First-principles data

We ran rev-vdW-DF2//PBE0-D3(BJ) on the gas-phase reaction RuOF4 → RuOF3 + F (remark: not checked against measurements) and found that its ΔH_298K of reaction is 356.8 kJ mol⁻¹.
When CCCHCHCC* dissociation into CHCHCC* and C2* on Mo(111) is calculated with rev-vdW-DF2 (remark: this method missed its lab check), the forward barrier E_a,fwd, referenced to the adsorbed reactant is 1.27 eV.
When the gas-phase reaction LaCl2(OEt) → LaCl2 + OEt is calculated with a collision-limit estimate on ωB97M(2)//PBE0-D3(BJ) (remark: not checked against measurements), the maximum possible log10 k∞ at 200 °C, k∞ in s⁻¹ is -35.3, the maximum possible log10 k∞ at 300 °C, k∞ in s⁻¹ is -25.8 and the maximum possible log10 k∞ at 400 °C, k∞ in s⁻¹ is -19.1.
We ran ωB97M-V/SMD//B3LYP-D4 on water attack on cluster-modeled SiO2 (Si(OSiH3)2F-OSiH3) with Si-O bond rupture in aqueous solution (3 further explicit waters, in pure water, associative path) (remark: this method missed its lab check) and found that its gas-phase electronic contribution to ΔG‡ at 25 °C is 51.3 kJ mol⁻¹, its solvation contribution to the Gibbs free energy of activation (implicit solvent, 25 °C) is -45.6 kJ mol⁻¹, its contribution of the zero-point energy change to the free energy of activation at 25 °C is 3.2 kJ mol⁻¹, its thermal enthalpy term in the activation free energy at 25 °C is -6.8 kJ mol⁻¹ and its -TΔS term in the Gibbs free energy barrier at 25 °C is 61.8 kJ mol⁻¹.
When rutile TiO2 ((100) film at +3% biaxial strain, space group Pnn2) is calculated with LDA (remark: not checked against measurements), the energy cost of straining the stress-free cell is 55.5 meV per formula unit and the avg. in-plane stress (tensile +, compressive −) is 9.2 GPa.
We ran r2SCAN on r2SCAN+rVV10 geometries on a Mg atom (in C5H5Mg; bonded to 5 C, and to 3 Co of the surface) of reacted MgCp2 (split into C5H5Mg (on Co) and C5H5 (on Co)) on uncovered (0001) face of cobalt (coverage 1.19 per nm²) (remark: other products may be lower) and found that its Bader atomic charge q(Mg) in the electronic ground state is 1.53 e, its Bader charge of Mg with the core hole (hole charge included) is 1.18 e and its Bader electrons gained by the adsorbate upon core-hole creation (overestimates the charge transfer) is 1.30.
We ran r2SCAN+rVV10 on the reaction Si-O + H2O → Si-OH + H-O of one molecule with one Si-O bond in organosilicate glass (SiCOH) with two methyl groups to three Si (modelled as Si27C18O45H54) (at one 1.61 Å bond picked for a low transition state, with the attacked Si bonded to 4 O, and the leaving O to 2 Si at an angle of 133° to the bond, in the product) (remark: the glass is a bond-switching model) and found that its net charge on the attacked Si by Bader partitioning is 3.26 e, its atoms-in-molecules (AIM) net charge of the leaving oxygen is -1.48 e, its Bader effective charge of the O atom originating from the molecule is -1.49 e and its q_Bader(transferred H) is 0.66 e.
We ran r2SCAN+rVV10 on Ba-doped, O-deficient tetragonal Hf0.5Zr0.5O2 (P42/nmc) with Ba on 6.25% of cation sites and compensating vacancies on 3.12% of O sites (stress-free, one quasi-random Hf15Zr15Ba2O62 cell) (remark: not checked against measurements; the tetragonal cell is distorted, and is tetragonal only on average) and found that its mean optical dielectric constant is 4.83.
When gaseous SnH2(PMe3) is calculated with PBE0-D3(BJ), the μ is 5.34 D, the HOMO level is -5.52 eV, the calculated E_gap (HOMO-LUMO) is 5.00 eV, the zero-point vibrational correction is 330.2 kJ mol⁻¹, the standard absolute molar entropy, 298 K is 409 J/(mol K) and the harmonic ν̃ of the most intense IR band is 1666 cm-1.
When an O atom (bonded to C, and to Zn of the surface) of intact adsorbed acetic acid on pristine surface of amorphous InGaZnO4 (coverage 0.86 per nm²) is calculated with HSE06 ΔSCF on r2SCAN+rVV10 geometries (remark: not checked against measurements; one small patch, and a learned potential made the glass; at best metastable, as a reacted form is lower), the O 1s core-level shift with respect to C-bound O in gaseous AcOH is -0.18 eV.
When interstitial Ni in 3C-SiC [F-43m] (neutral, 1e20 defects/cm³) is calculated with HSE06 (partly with r2SCAN force constants) + T-matrix and Boltzmann transport (remark: the same calculation in r2SCAN missed its lab check; may not be converged in the phonon mesh), the lattice thermal conductivity κ_L at 300 K with the defect modeled as a massless force-constant perturbation is 374 W m-1 K-1.
We ran scalar-relativistic MP2 on a single gas-phase pair of neutral Re and Hg atoms (lowest electronic state found, relative to the separate atoms) (remark: not checked against measurements) and found that its interatomic potential energy U(r) at r = 0.45 Å is 7881.1 eV, its interatomic potential energy U(r) at r = 0.5 Å is 5492.7 eV, its interatomic potential energy U(r) at r = 1 Å is 336.5 eV and its interatomic potential energy U(r) at r = 1.1 Å is 212.8 eV.
We ran r2SCAN on interstitial H (H_i) in MgO (charge +1, C3v symmetry, local vibrational mode: the highest of 2, mainly a stretch of O-H) and found that its fractional contribution of the defect's hydrogen atom to the kinetic energy of the mode is 0.94, its modal KE fraction (O neighbour, 0.97 Å from defect H) is 0.06 and its angle between ⟨111⟩ and the displacement of the defect H atom is 0 degrees.
We ran ωB97M-V//ωB97X-D3(BJ) on gaseous CF2CFO (remark: not checked against measurements) and found that its AIE is 9.52 eV.
When a H–vacancy defect pair (H_i–Va_N) in GaN (net spin 0 μB at charge +2 and 1 μB at charge +1) is calculated with r2SCAN (remark: one charge is never the lowest (negative U)), the mass-weighted lattice relaxation ΔQ between the +2 and +1 charge states is 2.99 amu^½ Å and the peak atomic displacement for the +2/+1 charge-state pair is 0.79 Å.
When fluorine substituting for oxygen in amorphous gallium zinc oxide with Ga:Zn = 1:5 (at an O site originally bonded to Zn at 1.89 Å, Zn at 1.94 Å, Zn at 1.96 Å, Zn at 2.19 Å) is calculated with HISS (remark: a learned potential made the glass; not checked against measurements; one site in one model), the O vacancy filling energy relative to ½F2 (q = 0 empty, q = +1 filled, E_F at the CBM, negative if exothermic) is -3.70 eV and the O vacancy filling energy relative to ½F2 (q = +2 empty, q = +1 filled, E_F at the CBM, negative if exothermic) is -4.88 eV.
When a surface O atom (bonded to 3 Hf, and to Mo of the adsorbate; 1.5 Å below the adsorbate-free surface's top heavy atom) beside the adsorbed product of the step O-H* + MoO2Cl2 → O-MoO2Cl* + HCl on (-111)-oriented monoclinic HfO2 after surface hydroxylation (2.3 × 10¹⁴ terminal and 2.3 × 10¹⁴ bridging OH groups/cm²) (coverage 0.76 per nm²) is calculated with r2SCAN ΔSCF on r2SCAN+rVV10 geometries (remark: its lab check passed, but had no case like this; the product may have lower forms), the O 1s XPS binding energy referred to the vacuum level of the surface before adsorption and calibrated to a single measured peak is 535.19 eV, the O 1s core-level shift with respect to the substrate line is -0.02 eV, the O 1s XPS shift due to initial-state effects, measured from the substrate's own peak is -0.01 eV and the final-state term of ΔE_B(O 1s) relative to the substrate peak is -0.01 eV.
When the Al-terminated θ-CuAl2(110)/Al2-terminated θ-CuAl2(110) interface with 8.2 × 10¹⁴ F atoms/cm² (listed from the bottom up, close-packed rows parallel) is calculated with r2SCAN (remark: this method missed its lab check; an idealized interface), the work of separation W_sep at the weakest plane is 0.70 J/m².
When Zn on Al's site in α-Al2O3 [R-3c] (charge +1, spin 1, about C3 symmetry, nucleus: Al with 6 O at 1.84 to 1.96 Å, 1.9 Å from the atom with the most spin, mean of 3 alike) is calculated with HSE06, the net spin within the atom's Voronoi cell is -0.004 electrons, the s contribution to the site's PAW-sphere spin magnetisation is -0.002 electrons, the N_p↑ − N_p↓ in the atom's PAW sphere is -0.002 electrons and the N_d↑ − N_d↓ in the atom's PAW sphere is -0.001 electrons.
We ran LC-ωPBE-D3(BJ)/SMD//B3LYP-D4 on the Si–Ge oxidation reaction between HO2⁻ and the Si(GeH3)(OH)2–GeH3 molecular cluster model of SiGe in aqueous solution (3 further explicit waters, etchant at 1 mol/L, multistep oxidation) (remark: this method missed its lab check) and found that its ΔG(separated reactants → reactant complex) at 25 °C is -16.0 kJ mol⁻¹, its Gibbs energy of activation Δ‡G for TS1 measured from the isolated reactants (formation of the Si-O bond, 25 °C) is 23.9 kJ mol⁻¹, its G_rel of the intermediate (adduct, 25 °C, separated reactants as reference) is 10.7 kJ mol⁻¹, its G_rel of TS2 (Ge–O formation, Si–Ge and O–O scission, H-transfer, 25 °C, zero at isolated reactants) is 37.9 kJ mol⁻¹ and its G_rel of the product complex (25 °C, reference: infinitely separated reactants) is -466.3 kJ mol⁻¹.
When the Σ29 (423)[11-2] symmetric tilt grain boundary in diamond-cubic Ge is calculated with r2SCAN (remark: not checked against measurements; a lower structure may exist; may depend on the cell's size), the work of decohesion to relaxed, pristine free surfaces is 1.68 J/m².
When interstitial Au (Au_i) in α-quartz SiO2 [P3_221] (net spin 1 μB at charge 0 and 0 μB at charge -1, in a metastable form at charge -1) is calculated with HSE06 (remark: one charge is never the lowest (negative U); such values missed their lab check), the PL band width W(0 K) for electron capture by the 0 state is 0.65 eV and the emission bandwidth at 0 K for hole capture by a center of charge -1 is 0.61 eV.
When rutile TiO2 with 4 Hf for Ti in 8 formula units (one quasi-random cell, stress-free, space group Cm, the ideal rutile cell's axes a ≤ b, single domain at 0 K and fixed strain) is calculated with r2SCAN+rVV10 with PBEsol's Born charges and ε∞ (remark: this method missed its lab check; the cell is polar, so this may be a frozen ferroelectric's response; undoped rutile TiO2 comes out much too soft), the lowest principal static dielectric constant is 35.3, the second-largest principal static dielectric constant is 68.1 and the static relative permittivity ε_r (maximum principal value) is 102.
We ran r2SCAN on intergranular nickel vacancy transport in CsCl-type NiAl along the Σ3 (112)[1-10] symmetrical tilt boundary (remark: not checked against measurements; may depend on the cell's width) and found that its segregation energy relative to the same defect in bulk NiAl (negative = favourable) is -0.01 eV.
We ran LAK ΔSCF on r2SCAN geometries on a metal with a share of the trapped electrons at interstitial H (charge -1; with two electrons trapped on metals) in Ga-Zn-O in the amorphous phase (Ga:Zn at. ratio 2:1) (remark: not checked against measurements; a learned potential made the glass; without the cell's charged background, about 0.2 eV higher per unit of positive charge; most sites include a lasting rearrangement of the glass; most sites are probably less stable than at charge +1) and found that its average Ga 2p chemical shift at 7 gallium sites from the mean gallium binding energy in the defect-free film is -0.50 eV, its lower end of the range of Ga 2p binding-energy shifts ΔE_b at 7 Ga sites (zero at the Ga mean of the film without defects) is -0.81 eV and its E_b(Ga 2p, highest of 7 Ga sites) − E_b(Ga 2p, defect-free film mean) is -0.20 eV.
We ran HSE06 (relaxed in HSE06) on H interstitial in 1:3:2 (In:Ga:Zn) amorphous In-Ga-Zn oxide (168-atom sample no. 7, Fermi level at the conduction band minimum, against ½H2) (remark: a learned potential made the glass; not checked against measurements) and found that its formation energy at the most stable site in charge state +1 is -0.46 eV, its minimum formation energy across sites in the -1 charge state, excluding non-hydride configurations at -1 is 0.27 eV and its minimum E_form over sites (q = -1, hydroxyl next to 2 trapped electrons) is -0.23 eV.
We ran PBEsol on a vacancy–Cl defect pair (VS–ClS) in zinc blende ZnS [F-43m] (in the lowest form on its migration path) (remark: a rival form or path lies close; not checked against measurements) and found that its min eig(P_ij), elastic dipole tensor, q = +1, E_F − E_VBM = 0 (positive for expansion) is -8.3 eV, its elastic dipole P_mid (intermediate eigenvalue, positive for outward expansion of the crystal), charge +1, E_F = VBM is -4.0 eV and its elastic dipole tensor, max. principal value (q = +1, E_F at VBM, > 0 for expansion) is -1.5 eV.
We ran LC-ωPBE-D3(BJ)/SMD//B3LYP-D4 on the reaction HF + Si(OH)2(OSiH3)2 → SiH3(OH) + SiF(OH)2(OSiH3) in aqueous solution (undissociated molecules at 1 mol/L in pure water, no explicit solvent) (remark: checked against only a few measurements; the continuum hydrates HF too weakly) and found that its ΔG_rxn at 25 °C is -23.0 kJ mol⁻¹.
We ran r2SCAN + Landauer transport on N at the symmetric Σ9 (221)[1-10] tilt GB in Ir (fcc) (interstitial, 4.51 solute atoms per nm²) (remark: this method missed its lab check on pure metals' clean boundaries; may not be converged) and found that its solute-induced increase in specific grain boundary resistance is 0.099 fΩ m², its areal resistance is 0.734 fΩ m², its average electron reflection coefficient is 58.9 % and its area-normalized Landauer conductance is 0.8029 ×10¹⁵ S/m².
When the gas-phase dissociation B(iPr)Cl2⁻ → B(iPr)Cl⁻ + Cl is calculated with ωB97M-V//ωB97X-D3(BJ) (remark: not checked against measurements), the reaction energy for dissociation at 0 K is 4.59 eV.
When e + MnI → Mn+ + I- + e (ion-pair production, gas phase) is calculated with r2SCAN-D4//ωB97X-D3(BJ) (remark: not checked against measurements), the thermochemical threshold at 0 K is 6.76 eV.
When an O atom (neighbours Ga at 1.84 Å (which has 4 O), Ga at 1.89 Å (3 O), Zn at 2.14 Å (4 O), Zn at 2.24 Å (5 O); 5.15 Å from the defect) at an O vacancy holding one H (charge 0; as H on metal; the missing O was bonded to 1 In and 3 Ga; nearest metals Ga at 1.8 Å, Ga at 2.0 Å, Ga at 2.4 Å, In at 2.5 Å and Ga at 3.3 Å) in amorphous In-Ga-Zn-O (In:Ga:Zn = 1:4:1) is calculated with r2SCAN (remark: not checked against measurements; a learned potential made the glass; this form is never the stable one in HSE06), the Fermi contact coupling A_iso of ¹⁷O is -38.2 MHz, the ¹⁷O HFC tensor principal value of least magnitude is -27.6 MHz, the intermediate-magnitude principal component of the oxygen-17 hyperfine interaction is -27.9 MHz and the ¹⁷O hyperfine coupling A_zz (largest-magnitude principal value) is -59.2 MHz.